{"compound": "OP4Sc5", "space_group": "I4, No. 79", "system": "tantalum replacing scandium (13-fold site), 5% Ta", "method": "DFT-PBEsol", "N(E) within ~0.4 eV of EF [states/eV per atom]": 0.273}
{"compound": "CrF5", "space_group": "Pbcm", "method": "DFT-HSE06", "remark": "doubtful", "computed largest gap near EF [eV]": 2.916}